Task: estimate the PBEsol result for Rh_Sn[0] (7-fold site) in Rh3Sn7 in Im-3m, cubic (supercell size: 40 atoms).
Answer: density of states within about 0.4 eV of the Fermi energy 0.390 states/eV per atom

Task: estimate the PBEsol result for Zn_Al (next to 6 Al, 2 Fe and 4 La) in LaFeAl4 in Pmma, orthorhombic (substitution level 1/16).
Answer: density of states within about 0.4 eV of the Fermi energy 0.639 states/eV per atom

Q: What does N12 give for Pt_Pd in Nb6VPd in I4/mmm, tetragonal (substitution level 1/4)?
A: The density of states within about 0.4 eV of the Fermi energy is 1.064 states/eV per atom.

Task: estimate the PBEsol result for V_Sr[0] in SrPdSb in I41md, tetragonal (supercell size: 30 atoms).
Answer: density of states within about 0.4 eV of the Fermi energy 0.517 states/eV per atom

Q: What does PBEsol give for a 2D form of MnCoNiSe3 (remark: doubtful)?
A: The density of states within about 0.4 eV of the Fermi energy is 0.674 states/eV per atom, the electron spin polarization in an energy window around EF is 14.19 % and the largest single-site spin moment (m_max) is 2.373 μB.

Task: estimate the PBEsol result for Hf_Sc (next to 10 In and 2 Sc) in Sc3In7 in P-1, triclinic (substitution level 1/9).
Answer: density of states within about 0.4 eV of the Fermi energy 0.505 states/eV per atom

Task: estimate the optB88-vdW result for a neutral S vacancy (site 7 of 9) in Ta2W3S9Se in R3m (45-atom cell).
Answer: density of states within about 0.4 eV of the Fermi energy 0.258 states/eV per atom

Q: What does vdW-DF-cx give for CaMg2Pd9 in P4/mmm, tetragonal?
A: The density of states within about 0.4 eV of the Fermi energy is 0.816 states/eV per atom.

Task: estimate the PBEsol result for Ir_Mo[0] (next to 3 Ir, 10 Mo and 1 Pt) in Mo12Ir2PtAl in Pmm2, orthorhombic (supercell size: 32 atoms).
Answer: density of states within about 0.4 eV of the Fermi energy 0.827 states/eV per atom

Q: What does TM give for HgSb2 in P-3m1, trigonal?
A: The density of states within about 0.4 eV of the Fermi energy is 0.358 states/eV per atom.

Task: estimate the LDA result for V_Ba[0] in BaAl2Sn2 in I4/mmm, tetragonal (supercell size: 25 atoms).
Answer: density of states within about 0.4 eV of the Fermi energy 0.403 states/eV per atom

Task: estimate the OFR2 result for V_Ag[0] (site 2 of 6) in Ag15In4Bi in P4/mmm, tetragonal (supercell size: 40 atoms).
Answer: density of states within about 0.4 eV of the Fermi energy 0.331 states/eV per atom